## cubic MgO (210) slab model (rock salt, Fm-3m, 26 cation layers, no substrate), pristine surface
r2SCAN+rVV10 results
remark: not checked against measurements
γ_surf (mean of both faces): 2.06 J m⁻²
energy relative to the bulk rock salt (Fm-3m) phase: 193.9 meV per cation
magnitude of the vacuum-level step across the film: 0.00 eV

## gas-phase dissociation disilazane → NSi2H6 + H
PBE0-D3(BJ)//ωB97X-D3(BJ) results
remark: not checked against measurements
D_0: 4.51 eV

## amorphous Ga-Zn mixed oxide with a molar Ga-to-Zn ratio of 1:5, Zn atom (neighbours O at 1.96, 1.99, 2.00 and 2.01 Å; nearest metal Zn at 2.80 Å; 3.87 Å from the defect) at an O vacancy (charge +1; the missing O was bonded to 4 Zn; nearest metals Zn at 1.5 Å, Zn at 2.0 Å, Zn at 2.0 Å, Zn at 2.9 Å and Zn at 3.5 Å)
DFT (r2SCAN) results
remark: a learned potential made the glass; this form is never the stable one in HSE06
l = 0 component of the spin population in the atom's PAW augmentation sphere: 0.001 electrons
spin-up minus spin-down p occupancy of the atom's PAW sphere: 0.000 electrons
l = 2 spin population in the atom's PAW augmentation sphere: 0.002 electrons

## C11b MoSi2 bicrystal with Al-for-Si substitution at its (112)[1-10] symmetric tilt boundary, 2.44 at/nm² of solute
r2SCAN + Landauer transport results
remark: this method missed its lab check on pure metals' clean boundaries; may not be converged; sensitive to the cell, as the crystal has few channels
RA_doped − RA_clean: 12.7 fΩ m²
ASR (area-specific resistance): 27.5 fΩ m²
mean reflection coefficient for electrons: 78.1 %
Landauer conductance per unit area: 0.02841 ×10¹⁵ S/m²

## O2_i molecule in a-In-Ga-Zn-O at an In:Ga:Zn atomic ratio of 3:1:2, at a site beside a void where it rests at charge 0 as a triplet O2 molecule, with O bonded to In at 2.64 Å, and O bonded to In at 2.53 Å, In at 2.59 Å
hybrid DFT (HSE06) results
remark: a learned potential made the glass; not checked against measurements, and a related check on crystals missed; one site in one model
(2-/0) defect level below the bottom of the conduction band: 1.01 eV
(1-/0) defect level below the bottom of the conduction band: 1.08 eV
(2-/1-) defect level below the bottom of the conduction band: 0.94 eV

## amorphous In-Ga oxide (In:Ga = 1:5), O atom (bonded to 1 In and 2 Ga; 3.58 Å from the defect) at interstitial H (charge -1; as a hydroxyl; nearest metals Ga at 2.3 Å, Ga at 2.4 Å, In at 2.6 Å, Ga at 2.8 Å and Ga at 3.0 Å)
DFT (r2SCAN) results
remark: such values missed their lab check; a learned potential made the glass; metals trap two of the electrons, and in HSE06 such forms are almost never as stable as charge +1
¹⁷O quadrupolar coupling constant C_Q: 3.74 MHz
asymmetry parameter η of the electric field gradient tensor: 0.79

## the gas-phase reaction SnBr4 + H2O → SnBr3(OH) + HBr
PBE0-D3(BJ) results
remark: not checked against measurements
ΔH_rxn at 298 K: 77.9 kJ mol⁻¹
entropy of reaction at 298 K and 1 bar: 33 J/(mol K)

## substitutional Mn–Se vacancy complex, with Mn at the Mo site, in freestanding monolayer 2H-MoSe2
hybrid DFT (HSE06) results
remark: not checked against measurements
E_bind (isolated defects minus complex) for neutral pair from neutral constituents: 1.24 eV

## 5-layer stack of BN in Ab Ba Ac Cb Bc stacking, site order: bottom to top, uppercase = anion
r2SCAN+rVV10 results
remark: not checked against measurements
V_2 − V_1 (mean electrostatic potential at each layer's atoms, layers numbered from the bottom): 27.0 mV
areal density of electrons transferred upward from layer 1 to layer 2: -0.15 ×10¹² cm⁻²
V_3 − V_2 (mean electrostatic potential at each layer's atoms, layers numbered from the bottom): 123.2 mV
areal density of electrons transferred upward from layer 2 to layer 3: -3.23 ×10¹² cm⁻²
V_4 − V_3 (mean electrostatic potential at each layer's atoms, layers numbered from the bottom): 121.5 mV
areal density of electrons transferred upward from layer 3 to layer 4: -3.22 ×10¹² cm⁻²

## 4H-SiC (P63mc) with a substitutional N concentration of 1.3×10²¹/cm³ (2.78% of C lattice sites), ordered array of neutral impurities on hexagonal (h) sites, 4 nearest-neighbor Si, pure host's r2SCAN lattice, local symmetry 3m, spin-orbit coupling neglected
DFT (r2SCAN) results
remark: not checked against measurements; another form is close in energy, and other methods may prefer it
doping-induced valence band edge shift (aligned at the host cores): -0.055 eV
band-unfolding weight of the VBM state: 95 %
nitrogen character of the valence band edge: 0.7 %
doping-induced conduction band edge shift (aligned at the host cores): -0.038 eV
band-unfolding weight of the CBM state: 100 %
N-projected weight of the conduction-band edge: 1.0 %

## gas-phase bond fission of HfCl3(OH) yielding HfCl2(OH) + Cl
B2GP-PLYP-D3(BJ)//ωB97X-D3(BJ) results
remark: not checked against measurements
D_0: 5.29 eV

## gas-phase reaction Al(CH2CHCH2)Cl2 → AlCl2 + CH2CHCH2
a collision-limit estimate on CCSD(T)//PBE0-D3(BJ) with Lindemann falloff results
remark: not checked against measurements; the program warned about an electronic state
log k upper limit (base 10, k in s⁻¹) at 300 °C and 100 Pa N2: -6.9

## gaseous TaHF2, name: difluorohydridotantalum
r2SCAN-D4//ωB97X-D3(BJ) results
remark: not checked against measurements; a ground state's spin is unsure
IE_v: 8.46 eV
ionization energy (adiabatic): 8.10 eV
vertical electron affinity: 0.73 eV
adiabatic EA: 0.75 eV

## an isolated pair of neutral Al and Ba atoms, lowest electronic state found, spin-unrestricted
scalar-relativistic r2SCAN results
2M_S at R = 0.25 Å: 3
2M_S at R = 0.3 Å: 3
2M_S at R = 0.35 Å: 3
2M_S at R = 0.4 Å: 3
2M_S at R = 0.45 Å: 1
2M_S at R = 0.5 Å: 3

## a-SiCN:H (39 at.% H, Si36N22C28H54), one Ne atom, most favorable site in one cell, center to nearest glass atom 2.41 Å before insertion, shortest contact after insertion 2.54 Å for Ne–H
rev-vdW-DF2 on r2SCAN+rVV10 geometries results
remark: not checked against measurements; the glass is a bond-switching model
insertion energy (from the gas phase, negative when bound): -0.08 eV

## clean Si(111)-2×2 with adatoms, band of the twist of SiH2 bonded to Cl and Si (one mode per cell) at the reacting site after the step SiH2Cl2(g) → SiH2Cl* + Cl* (at an adatom and the nearest rest atom (bare Si and bare Si)), cell area 1.5 nm²
DFT (PBEsol) results
remark: not checked against measurements; the product may have lower forms; rough, from few k-points
per-cell infrared absorption intensity summed over x and y in the surface plane: 11 km/mol

## GaInO4Zn (P2/m, No. 10), N replacing O adjacent to N replacing O, Ga and Zn ordered in rows, charge +3, spin 1/2, on the O site with 2 Ga and 2 Zn at a mean 1.99 Å and the O site with 1 Ga and 3 In at a mean 2.15 Å, about Cs symmetry, nucleus: In with 6 O at 2.10 to 2.40 Å and 1 N at 2.35 Å, 2.35 Å from the atom with the most spin
DD-PBE0 on HSE06 geometries results
¹¹⁵In nuclear quadrupole coupling constant: 160 MHz
spin-up minus spin-down electron count in the atom's Voronoi cell: 0.023 electrons

## gas-phase protolysis Ir(acac)(CO)2 + HI → IrI(CO)2 + Hacac, Hacac: acetylacetone (enol), acac: acetylacetonate
PW6B95-D3(BJ)//ωB97X-D3(BJ) results
remark: the same calculation in ωB97M-V missed its lab check on transition metals' reaction enthalpies
ΔrH(298 K): 58.3 kJ mol⁻¹

## gas-phase reaction AlMe2(OiPr) + H2O → AlMe(OH)(OiPr) + CH4
ωB97M-V//PBE0-D3(BJ) results
remark: not checked against measurements
ΔH_rxn at 298 K: -137.3 kJ mol⁻¹
ΔG_rxn at 298 K and 1 bar: -130 kJ mol⁻¹
ΔG_rxn at 500 K and 1 bar: -125 kJ mol⁻¹
ΔG_rxn at 700 K and 1 bar: -121 kJ mol⁻¹

## fluorinated α-Al2O3 (0001) surface with an F coverage of 15.3 nm⁻², ligand transfer F* + SiCl4 → Cl* + SiFCl3, which hands Cl to a top Al atom (originally bonded to 3 O and 3 F; already with 1 Cl in place of as many F), 1.37 nm² surface cell
r2SCAN+rVV10 results
remark: not checked against measurements; a surface atom is also pulled from its site; the product has a lower form
E_rxn, isolated reactants to isolated products: 2.00 eV
E_des of the gaseous product: 0.43 eV

## cleavage of the Si-N bond in Si(OH)3-NH2 (a Si3N4 model cluster) by aqueous F⁻, microsolvated by 3 extra waters, 1 mol/L etchant, associative route
LC-ωPBE-D3(BJ)/SMD//B3LYP-D4 results
remark: this method missed its lab check; the change with temperature is unreliable; ωB97M-V's Si-N barriers are far below those from measured etch rates
log10(k_Eyring/s⁻¹) per bond at 80 °C with 1 mol/L etchant: 3.6

## amorphous In-Ga-Zn oxide (In:Ga:Zn = 1:3:2), O atom (neighbours Ga at 1.85 Å (which has 4 O), Ga at 1.99 Å (4 O), Zn at 1.99 Å (4 O), In at 2.37 Å (5 O); 2.45 Å from the defect) at an O vacancy (charge 0; the missing O was bonded to 2 In and 1 Ga; nearest metals In at 1.6 Å, Ga at 1.9 Å, In at 2.0 Å, Ga at 3.2 Å and Ga at 3.2 Å)
DFT (r2SCAN) results
remark: such values missed their lab check; a learned potential made the glass
¹⁷O quadrupolar coupling constant C_Q: -2.73 MHz
asymmetry parameter η of the electric field gradient tensor: 0.84

## the gas-phase reaction AsH2(tBu) → AsH + isobutane
PBE0-D3(BJ) results
remark: not checked against measurements
ΔH_rxn at 298 K: 128.5 kJ mol⁻¹
entropy of reaction at 298 K and 1 bar: 146 J/(mol K)

## gas-phase dissociative electron attachment e⁻ + HfCpH2 → HfCpH + H⁻
CCSD(T)//ωB97X-D3(BJ) results
remark: not checked against measurements; a ground state's spin is unsure; a structure keeps a stray imaginary mode
Eth (thermochemical, 0 K): 2.40 eV

## InAs (F-43m) at 6.25% Sn occupancy of the In site (1.1×10²¹ Sn atoms per cm³), without spin-orbit coupling, r2SCAN+rVV10 cell size and shape kept as before doping, periodically spaced neutral dopants
HSE06 on r2SCAN geometries results
remark: this method missed its lab check; the sampled k-points may miss some valleys
optical gap widening in a charged cell of the undoped host with as many extra electrons and a uniform positive background: 1.578 eV
optical effective mass for the same electron doping modelled by a uniform neutralising background instead of dopants: 0.248 m_e
bare free-carrier plasmon energy of the impurity-free host with the same number of added electrons in jellium: 2.49 eV

## gaseous TaCl5(AsH3), name: (arsine)pentachlorotantalum
ωB97M-V//ωB97X-D3(BJ) results
remark: not checked against measurements
IE_v: 10.42 eV
vertical electron affinity: 2.26 eV
adiabatic EA: 2.59 eV
VDE (anion): 2.92 eV

## the reaction Al(Cp)* → Al* + (Cp)* on Al/Co-terminated CoAl(110)
optB88-vdW//rev-vdW-DF2 results
remark: the same calculation in rev-vdW-DF2 missed its lab check
ETS − EIS, with the adsorbed reactant as initial state: 1.02 eV
ETS relative to the gas-phase reactant: -1.92 eV

## HfO2 in the orthorhombic Pbcn structure with 3.12% Ti substitution on the cation sublattice, cell and ions relaxed to zero stress, single Hf31TiO64 SQS cell
r2SCAN+rVV10 results
cell volume normalized per cation site: 36.23 Å³

## a 2-atom Rh cluster on bare monoclinic HfO2(-111), lowest form found, unreacted with the surface
DFT (PBEsol) results
remark: the same calculation in r2SCAN+rVV10 missed its lab check
energy per atom relative to the bulk metal: 2.60 eV
binding energy per atom relative to free atoms (positive = bound): 4.08 eV

## loss of O⁺ from gas-phase WO2(NH2)2⁺ leaving neutral WO(NH2)2
ωB97M-V//ωB97X-D3(BJ) results
remark: not checked against measurements
dissociation energy at 0 K: 10.90 eV

## the reaction MoO2Cl2* → MoO2Cl* + Cl* on Mo(321) precovered with 10.8 O per nm², 1.11 nm² cell
rev-vdW-DF2 results
remark: this method missed its lab check on clean surfaces' barriers; the layer rearranges into a higher form than its reference, and a lower one may exist; an adsorbed state may be short-lived; further bonds break past the saddle
ETS − EIS, with the adsorbed reactant as initial state: 0.18 eV

## one Hf atom on free-standing monolayer 1H-WS2 with O in place of one S of the upper face
HSE06+rVV10 on r2SCAN+rVV10 geometries results
remark: not checked against measurements
penetration barrier from above, relative to the landing site: 3.29 eV
through-layer migration barrier for an atom landing on the lower face, relative to its landing site: 1.67 eV